Computed values

Task: estimate the DFT (PBE) result for CuAlSSe (R3m, No. 160) (-2.25% biaxial strain in the (11-20) plane, other dimensions held).
Answer: E$_{strained}$ − E$_{unstrained}$ 6.776 meV per atom and ⟨σ$_∥$⟩ (tension positive) -2.559 GPa